First-principles data

Task: estimate the ωB97M-V//r2SCAN+rVV10 result for the reaction O-H* + O-Hf(C5H5)(NMe2)2* → (O)2Hf(C5H5)(NMe2)* + HNMe2 (later ligand exchange; following O-H* + HfCp(NMe2)3 → O-Hf(C5H5)(NMe2)2* + HNMe2; the grafted Hf is bonded to one O and one OH of the surface) on amorphous HfO2 surface with an OH density of 6.7 nm⁻² (1.19 nm² cell) (remark: not checked against measurements; includes a rearrangement after desorption; one patch of a glass that a learned potential made).
Answer: desorption energy of the gas-phase product -0.27 eV

Task: estimate the RPBE//r2SCAN+rVV10 result for the reaction O-Zr(NMe2)3* + H2O → O-Zr(NMe2)2(OH)* + HNMe2 (co-reactant's ligand exchange; following O-H* + Zr(NMe2)4 → O-Zr(NMe2)3* + HNMe2; the grafted Zr is bonded to one O and one OH of the surface) on silanol-terminated SiO2(101) in the α-cristobalite structure, α_OH = 4.9 OH/nm² (single silanols only) (1.63 nm² cell) (remark: not checked against measurements; includes a rearrangement after desorption; other bonds change too; the starting surface has a lower form).
Answer: desorption energy of the gas-phase product -0.46 eV

Q: What does RPBE//r2SCAN+rVV10 give for the etch step (*Ge)SiCl3 + Cl(g) → *Ge• + SiCl4(g) (Cl• breaking the last Si-Ge back bond, from the Si side; once the site has reacted with 2 Cl2; Ge in place of three of the site's Si neighbours) on Si(100) 2×1 with both atoms of every dimer bearing one Cl (1.18 nm² cell) (remark: not checked against measurements; includes the strain of a crowded layer; other bonds change too)?
A: The desorption energy of the volatile product is -0.19 eV.

Task: estimate the ωB97M-V//r2SCAN+rVV10 result for the reaction N-Ti(NMe2)3* + NH3 → N-Ti(NH2)(NMe2)2* + HNMe2 (co-reactant's ligand exchange; following N-H* + Ti(NMe2)4 → N-Ti(NMe2)3* + HNMe2; the grafted Ti is bonded to one NH of the surface) on β-Si3N4 (0001) surface with NH2 and NH densities of 6.0 and 6.0 nm⁻², respectively (1.50 nm² cell) (remark: not checked against measurements; includes a rearrangement after desorption).
Answer: desorption energy of the gas-phase product -0.25 eV